First-principles data

DFT (PBEsol) run on Ga4AlP2As3 in I-4m2, (100) surface, 7.9 Å film finished: ionization potential = 5.18 eV
vdW-DF-cx run on HfTi2N3 in P-3m1, Zr substituting for Hf, 1 in 4 finished: DOS within ~0.4 eV of E_F = 0.369 states/eV per atom
DFT (PBEsol) run on cubic Fe-Pt-Ni compound FePtNi6 in Fm-3m, cubic, Co atom occupying a Fe lattice site, substitution level 1/4 finished: lattice parameter a = 7.099 Å, average of the 12 shortest interatomic distances from the doping site = 2.504 Å, relative change in mean atomic volume = -0.208 %
DFT (PBE) run on Li2MnCoAs2 in P-4m2, (001) surface, 12.5 Å film (remark: doubtful) finished: workfunction = 2.85 eV
DFT (PBE) run on TiSi2-type titanium digermanide finished: DOS within ~0.2 eV of E_F = 0.352 states/eV per atom
DFT (PBEsol) run on TiSiO4 in C2, Ga substituting for Si, 1 in 6 finished: lattice parameter a = 5.636 Å, cell length b = 9.687 Å, unit cell dimension c = 9.083 Å, average of the 4 shortest interatomic distances from the doping site = 1.816 Å, relative change in mean atomic volume = 0.781 %
DFT (r2SCAN) run on orthorhombic MoGeO4 in Cmmm, orthorhombic, (010) facet, 6.7 Å thin film (remark: not the ground state) finished: net magnetization = 0.32 μB/atom
r2SCAN+rVV10 run on trigonal Pb2Bi2Te5 (lead bismuth telluride) in P-3m1, trigonal, Al atom occupying a Pb lattice site, substitution level 1/8 finished: theoretical occupied-unoccupied gap = 0.000 eV
DFT (LDA) run on gamma-TiAl in P4/mmm finished: cell volume per atom = 15.2 Å³ per atom
DFT (PBE) run on tetragonal Pb2ZrTiO6 (lead zirconate titanate 50/50) in P4mm, tetragonal, F atom occupying an O lattice site (next to 1 Zr), substitution level 1/24 (remark: doubtful: the moment doesn't fit the electron count, so bands are partly filled on this k-mesh) finished: theoretical largest energy gap near the Fermi level = 2.037 eV, theoretical occupied-unoccupied gap = 0.000 eV
DFT (PBEsol) run on rhombohedral In4GaAs5 (indium gallium arsenide) in R3m, rhombohedral, (11-20) facet, 4.2 Å thin film finished: ionization potential = 5.15 eV
DFT (PBEsol) run on BaHCl in P4/nmm, neutral H vacancy, 24-atom cell finished: net μ_spin per cell = 1 Bohr magnetons, maximum spin magnetic moment on a single atom = 0.029 Bohr magnetons
DFT (PBE) run on rhombohedral KScSTe in R3m, rhombohedral, (11-20) facet, 6.1 Å thin film finished: electron affinity = 3.17 eV
DFT (PBE) run on RuNiGe2 in P21, (100) surface, 4.8 Å film finished: workfunction = 4.46 eV
DFT (LDA) run on rhombohedral FePTe3 in R-3, rhombohedral, 2D slab, 1-layer-thick film finished: theoretical E_gap = 0.00 eV
DFT (PBE) run on FeIrMn2 in Fm-3m, neutral Ir-on-Fe antisite, 32-atom cell finished: average outward movement of the atoms coordinating the defect site = 0.057 Å, largest host-atom relaxation distance = 0.057 Å
DFT (PBE) run on monoclinic MnFeGe2 (manganese iron germanide) in P2_1, monoclinic, (100) facet, 4.6 Å thin film finished: workfunction = 4.57 eV
DFT (r2SCAN) run on TiSiGe in F222, (110) surface, 6.3 Å film finished: workfunction = 4.77 eV
DFT (PBEsol) run on ZrTiN2 in R-3m, (11-20) surface, 9.4 Å film (remark: doubtful: it includes the strain energy of another functional's geometry) finished: surface energy γ = 2.76 J/m²
DFT (PBE) run on triclinic HfGeSi4N8 in P1, triclinic (remark: doubtful) finished: harmonic mean of the directional hole effective masses = 1.508 m0
MACE-MPA-0 (machine-learned potential) run on monoclinic Sc2GeSiO7 in Cm, monoclinic finished: VRH shear modulus G = 59.84 GPa, isotropic Young's modulus in the Voigt–Reuss–Hill (VRH) scheme = 158.2 GPa, max. Γ phonon freq. (computed cell) = 1013 cm⁻¹, isotropic Poisson ratio (VRH) = 0.322, speed of sound (longitudinal, polycrystalline) = 7.852 km/s, polycrystalline transverse sound velocity = 4.022 km/s
DFT (PBEsol) run on rhombohedral Zn3TeO6 (trizinc tellurate) in R3, rhombohedral, neutral Zn vacancy (site 1 of 3), 40-atom supercell finished: net μ_spin per cell = 2 Bohr magnetons, maximum spin magnetic moment on a single atom = 0.169 Bohr magnetons
PET-MAD-S 1.6 (machine-learned potential) run on orthorhombic Cu-Al compound CuAl5 in Cmmm, orthorhombic (remark: without LO-TO splitting) finished: highest phonon wavenumber at q = 0 (without LO–TO splitting) = 354 cm⁻¹
RPBE+D3 run on wurtzite cadmium(II) telluride, (10-10) facet, 7.9 Å thin film finished: ionization potential = 5.18 eV; vs experiment: CdTe (F-43m): ionisation energy = 5.8 eV
r2SCAN+D3(BJ) run on trigonal Hf3S5Se in P3m1, trigonal finished: lattice parameter a = 3.641 Å, unit cell dimension c = 17.76 Å
PBE+D3(BJ) run on monoclinic CuGaBr4 (copper gallium bromide) in P2/m, monoclinic, 2D slab, 1-layer-thick film finished: average distance from each atom to its closest neighbor = 2.564 Å, z_max − z_min of the atomic positions = 3.043 Å, lattice parameter a = 3.758 Å, cell length b = 6.493 Å
DFT (PBE) run on rhombohedral MnCoSn2O6 (manganese cobalt tin oxide) in R3, rhombohedral (remark: not the ground state; doubtful: it includes the strain energy of another functional's geometry) finished: formation energy per atom = -1.28 eV/atom
DFT (PBE) run on ScSe (scandium monoselenide), (001) slab, thickness ≈ 8 Å, Mn substituted for the outermost Sc finished: theoretical E_gap = 0.00 eV
DFT (PBEsol) run on monoclinic MgGeO3 (magnesium metagermanate) in C2/m, monoclinic finished: harmonic mean of the directional hole effective masses = 2.929 m0
WC run on orthorhombic Mn-Fe-Ni compound MnFeNi2 in Pmmm, orthorhombic, (110) facet, 8.3 Å thin film finished: net magnetization = 1.98 μB/atom
DFT (PBEsol) run on Mg2SiO4 in Fd-3m, neutral Si vacancy, 56-atom cell finished: net μ_spin per cell = 4.001 Bohr magnetons, maximum spin magnetic moment on a single atom = 0.587 Bohr magnetons
BLYP run on tetragonal Hf-Ni-Al-Sn compound Hf4Ni4AlSn in P4/m, tetragonal finished: DOS within ~0.4 eV of E_F = 0.555 states/eV per atom